DFT results

Formula  System  Method  Remark  Pt–C distance in the transition state, breaking bond [Å]  Magnitude of the imaginary frequency at the transition state in the rigid-slab approximation [cm-1]  Bader charge on the adsorbate in the transition state (net) [e]  ΔE<sub>ZPE</sub>‡ for the forward reaction [eV]
detachment of the cod ligand from adsorbed Pt(cod), leaving adsorbed Pt and adsorbed cod, on Pt(111)  cod: 1,5-cyclooctadiene  rev-vdW-DF2  a much lower path may exist; DFT didn't follow the whole path  2.71  120  0.19  -0.13